Simulation summary

otherwise H-saturated Si(110), reaction AsH2C(CH3)3(g) → AsHC(CH3)3* + H* (dissociative adsorption) at two top atoms that surface each other across a trough (bare Si and bare Si), 1.25 nm² supercell | r2SCAN+rVV10 (remark: not checked against measurements; that state lies past the path's highest saddle) | adsorption energy of the reactant before it reacts (negative values mean binding) -1.12 eV
α-cristobalite SiO2(101) with 4.9 single Si-OH groups per nm², reaction O-H* + VO(OiPr)3 → O-VO(OiPr)2* + iPrOH (first ligand exchange), 1.63 nm² supercell | r2SCAN+rVV10 (remark: not checked against measurements) | adsorption energy of the reactant before it reacts (negative values mean binding) -1.38 eV | overall reaction energy, from separated reactants to separated products -0.61 eV | reaction energy ΔE, separated reactants → separated products, at the most favorable site found -0.66 eV | reaction energy ΔE, separated reactants → adsorbed products (before desorption) -0.75 eV | desorption energy E_des (gaseous product) 0.14 eV